Calculated properties

ordered ZnSe0.25S0.5Te0.25 [I-4], +2% equibiaxial strain in (100), other strain components zero / HSE06 / calculated VBM–CBM gap 2.41 eV
Heusler YCu2In [Fm-3m] / r2SCAN / DOS within ~0.2 eV of EF 0.326 states/eV per atom / average electron speed at the Fermi level 6.959 10⁵ m/s
Mg2 O3 Sr1 [Immm] / r2SCAN / lowest optical-branch frequency at the BZ center (negative for an imaginary mode) 112.9 cm^-1 / direction-averaged optical dielectric constant 3.274 / zero-frequency electronic refractive index (directional average) 1.810
Ge2 Si3 Sn1 [I-4m2], uniaxial [001] strain of -2.4% / r2SCAN / strain energy 4.370 meV/atom / uniaxial stress (tension positive) -2.421 GPa
Cd1 Ga4 Sb4 Te1 [R3m] / PBEsol / atomic volume 29.6 Å^3/atom
F2 O1 Se1 [P21/m] / HSE06+D3 / lattice constant c 4.509 angstrom / ρ 3.227 g/cc / avg. NN distance rNN 1.667 angstrom / β angle of the conventional unit cell 107.8 ° / minimum first-shell coordination distance d_min of F 1.755 angstrom / distance from F to its farthest first-shell neighbor 1.755 angstrom
Co2 Ga5 La1 [Immm] / SevenNet-l3i5 (machine-learned potential) / bulk modulus K 98 GPa
Cs2 F5 Mo1 O1 [I4mm], under biaxial strain of -2.4% in the (001) plane / PET-OMat-S+D3(BJ) (machine-learned potential) (remark: without LO-TO splitting) / highest Γ-point phonon frequency 845 cm^-1
As1 Ga1 H1 K1 [P3m1] / r2SCAN (remark: doubtful: two programs disagree under PBEsol) / harmonic average of the effective mass of holes over crystal directions 0.184 m₀
Zr3V3SiAs2 [P-62m] / PBEsol / lowest optical-branch frequency at the BZ center (negative for an imaginary mode) 141.3 cm^-1
Co1 Gd3 Sn1 [Pm-3m] / mBEEF / calculated VBM–CBM gap 0.00 eV
MgSi [P21/m] / r²SCAN-L / DOS within ~0.2 eV of EF 0.201 states/eV per atom / average electron speed at the Fermi level 6.750 10⁵ m/s
Ag1 Al2 Pt1 Ti2 [P-6m2] / PET-OMAD-S (machine-learned potential) (remark: without LO-TO splitting) / highest Γ-point phonon frequency 325 cm^-1
F2 Ge1 N2 Sr2 [P-3m1] / PET-MAD-S 1.6 (machine-learned potential) / elastic stiffness c44 2.83 GPa / Poisson's ratio from the Hill-averaged bulk and shear moduli 0.415
Cu2 Ti3 [I4/mmm] / HSE06 (remark: without LO-TO splitting) / highest Γ-point phonon frequency 288 cm^-1
ordered In0.2Ga0.8N [Imm2] / r2SCAN / ρ 6.350 g/cc / avg. NN distance rNN 1.963 angstrom / unit-cell parameter a 3.240 angstrom / cell length b 16.29 angstrom / lattice constant c 4.594 angstrom / mean distance d_avg of the 4 nearest atoms from the N site 1.993 angstrom
Al2 N1 P1 [R3m], under biaxial strain of -3% in the (0001) plane / r2SCAN / strain energy 23.15 meV/atom / mean biaxial stress (tension positive) -7.821 GPa
NiCu4 [I4/m] / r2SCAN / lowest optical-branch frequency at the BZ center (negative for an imaginary mode) 168.3 cm^-1
LiSbTe2 [R-3m] / PBEsol / calculated VBM–CBM gap 0.67 eV
Fr1 Ga1 O2 [I-42d], -3.6% equibiaxial strain in (001), other strain components zero / HSE12 / calculated VBM–CBM gap 5.49 eV
ordered Ba0.5Sr0.5ZrO3 [P-6m2] / r2SCAN / CBM effective mass 0.63 m₀
Ag1 Ga1 Mg2 Te4 [I-42m] / HSE06 / calculated smallest direct gap 2.121 eV
Ga3Al2AsP4 [Imm2] / PBEsol / ΔEf -0.45 eV atom⁻¹
Mg1 N2 Ti1 [R-3m] / rSCAN / calculated VBM–CBM gap 0.63 eV